Calculated properties

Task: estimate the r2SCAN+D3(BJ) result for monoclinic Sn2PtS4Se2 (C2/m, No. 12).
Answer: CBM effective mass 0.35 m₀

Q: What does r2SCAN meta-GGA give for TaNbSb2O10 (Amm2)?
A: The CBM effective mass is 1.05 m₀.

Task: estimate the GAM result for orthorhombic KBa2AsO5 (Immm, No. 71).
Answer: CBM effective mass 0.52 m₀

Task: estimate the DFT (PBEsol) result for orthorhombic BaSn2O3 (Imma, No. 74).
Answer: CBM effective mass 0.24 m₀

Task: estimate the HISS result for monoclinic ZnHg4SSeTe3 (Cm, No. 8).
Answer: CBM effective mass 0.05 m₀

Task: estimate the WC result for tetragonal Ca5Bi2O2 (P4/mmm, No. 123).
Answer: CBM effective mass 0.15 m₀

Task: estimate the DFT (PBEsol) result for tetragonal AgAlCl4 (I-4, No. 82).
Answer: CBM effective mass 0.46 m₀

Task: estimate the r2SCAN meta-GGA result for rhombohedral CuGaS2 (R-3m, No. 166).
Answer: CBM effective mass 0.31 m₀
Experimentally, CuGaS2 (I-42d) has an electron mass of 0.13 m_e (phase-shift-difference).

Task: estimate the r2SCAN+rVV10 result for tetragonal LiNa3I4 (I-42m, No. 121).
Answer: CBM effective mass 0.35 m₀

Task: estimate the DFT (PBEsol) result for rhombohedral Rb2InBiBr6 (R3, No. 146).
Answer: CBM effective mass 0.34 m₀

Q: What does DFT (PBEsol) give for monoclinic Ba3SrZn2As2Sb2 (Pm, No. 6) (remark: doubtful: the gap is so narrow that the bands may be inverted)?
A: The CBM effective mass is 0.25 m₀.

Q: What does DFT (PBEsol) give for rhombohedral AuRhS2 (R-3m, No. 166)?
A: The CBM effective mass is 0.33 m₀.

Q: What does HSE06 hybrid DFT give for tetragonal Al3P2Bi (P-4m2, No. 115)?
A: The CBM effective mass is 0.40 m₀.

Q: What does r2SCAN meta-GGA give for monoclinic Mg2HgO3 (C2/c, No. 15) (remark: doubtful: the gap is so narrow that the bands may be inverted)?
A: The CBM effective mass is 0.21 m₀.

Task: estimate the DFT-LDA result for monoclinic Ga3PAsSb (Cm, No. 8) (remark: doubtful: the gap is so narrow that the bands may be inverted).
Answer: CBM effective mass 0.03 m₀

Task: estimate the DFT (PBEsol) result for monoclinic YWN3 (Pm, No. 6).
Answer: CBM effective mass 0.27 m₀

Task: estimate the r2SCAN+D3(BJ) result for triclinic VS2IBr (P-1, No. 2).
Answer: CBM effective mass 1.51 m₀

Q: What does DFT-LDA give for tetragonal AgRbK2OI2 (I4mm, No. 107)?
A: The CBM effective mass is 0.35 m₀.

Q: What does TM give for rhombohedral Y2ScAlS6 (R3, No. 146)?
A: The CBM effective mass is 1.27 m₀.

Q: What does OFR2 give for triclinic AgTeS (P1, No. 1)?
A: The CBM effective mass is 0.40 m₀.

Task: estimate the SOGGA result for orthorhombic Ga4S4TeSe (Imm2, No. 44).
Answer: CBM effective mass 0.44 m₀

Q: What does DFT (PBEsol) give for monoclinic K2AuAgS2 (C2/m, No. 12)?
A: The CBM effective mass is 0.36 m₀.

Q: What does rVV10 give for monoclinic CaGeBr4 (C2/m, No. 12)?
A: The CBM effective mass is 0.47 m₀.

Task: estimate the DFT-LDA result for trigonal MgZn7SSe7 (P3m1, No. 156).
Answer: CBM effective mass 0.10 m₀